Computed values

Compound & Space group & Case & Functional & Remark & Specific surface energy [J/m^2] \\
\hline
CaPd2GaGe & P4/nmm & (100) surface, 6.2 Å film & PET-OMAD-S (machine-learned potential) & - & 1.0 \\
Hf4Fe & I4/m & (100) facet, 7.7 Å thick layer & PBEsol & - & 2.1 \\
Sc4S & R-3m & (10-11) facet, 11.7 Å thick layer & PET-MAD-S 1.6 (machine-learned potential) & - & 1.3 \\
TaPt8 & I4/mmm & (110) facet, 11.8 Å thick layer & HSE06 & doubtful: it includes the strain energy of another functional's geometry & 1.8 \\
LaNiRuGe2 & I-4m2 & (100) surface, 8.1 Å film & HSE06 & doubtful: it includes the strain energy of another functional's geometry & 1.5 \\
Y3GaSe2 & Immm & (010) facet, 11.5 Å thick layer & HSE06 & doubtful: it includes the strain energy of another functional's geometry & 0.7 \\
GaB2As2Sb & Imm2 & (100) surface, 3.5 Å film & PBEsol & - & 0.7 \\
VCo2NiSi5 & Imm2 & (100) facet, 5.6 Å thick layer & SevenNet-0 (machine-learned potential) & - & 1.4 \\